Calculated properties

Ga3InSb4 (P-43m), (100) surface, top layer a half layer of Ga, then 2 Sb, from the bulk band edges by HSE06 → electron affinity (EA) 4.08 eV
lanthanum(III) molybdate (La2Mo3O12) (C2/c), (010) surface, top layer 2 O, then 4 O, from the bulk band edges by HSE06 → electron affinity (EA) 3.74 eV
AgBaP3O9 (P212121), (001) surface, top layer O, then O and BaO, from the bulk band edges by HSE06 → electron affinity (EA) 1.50 eV
Ni3Ca2O8 (C2/m), (100) surface, top layer Ca, then 4 O, from the bulk band edges by HSE06 → electron affinity (EA) 1.42 eV